gaseous CHFClI, name: chlorofluoroiodomethane | binary-encounter-Bethe (BEB) theory on Hartree-Fock orbitals with an ωB97M-V threshold (remark: not checked against measurements) | electron-impact total ionization cross section (TICS) at 70 eV 10.6 Å² | electron-impact total ionization cross section (TICS) at 100 eV 10.2 Å² | electron-impact total ionization cross section (TICS) at 200 eV 8.05 Å² | electron-impact total ionization cross section (TICS) at 500 eV 4.71 Å² | electron-impact total ionization cross section (TICS) at 1000 eV 2.85 Å²
gaseous WCl5, name: tungsten pentachloride | binary-encounter-Bethe (BEB) theory on Hartree-Fock orbitals with an ωB97M-V threshold (remark: not checked against measurements; Hartree-Fock's electronic state may differ from DFT's) | electron-impact total ionization cross section (TICS) at 70 eV 18.4 Å² | electron-impact total ionization cross section (TICS) at 100 eV 17.9 Å² | electron-impact total ionization cross section (TICS) at 200 eV 14.1 Å² | electron-impact total ionization cross section (TICS) at 500 eV 8.18 Å² | electron-impact total ionization cross section (TICS) at 1000 eV 4.93 Å²
gaseous PtCl(CO)2, name: dicarbonylchloroplatinum | binary-encounter-Bethe (BEB) theory on Hartree-Fock orbitals with an ωB97M-V threshold (remark: not checked against measurements; Hartree-Fock's electronic state may differ from DFT's) | electron-impact total ionization cross section (TICS) at 70 eV 13.1 Å² | electron-impact total ionization cross section (TICS) at 100 eV 13.1 Å² | electron-impact total ionization cross section (TICS) at 200 eV 10.9 Å² | electron-impact total ionization cross section (TICS) at 500 eV 6.69 Å² | electron-impact total ionization cross section (TICS) at 1000 eV 4.13 Å²
gaseous HfH(iPr)3, name: hydridotriisopropylhafnium | binary-encounter-Bethe (BEB) theory on Hartree-Fock orbitals with an ωB97M-V threshold (remark: not checked against measurements; Hartree-Fock's electronic state may differ from DFT's) | electron-impact total ionization cross section (TICS) at 70 eV 30.0 Å² | electron-impact total ionization cross section (TICS) at 100 eV 29.0 Å² | electron-impact total ionization cross section (TICS) at 200 eV 22.7 Å² | electron-impact total ionization cross section (TICS) at 500 eV 13.2 Å² | electron-impact total ionization cross section (TICS) at 1000 eV 7.97 Å²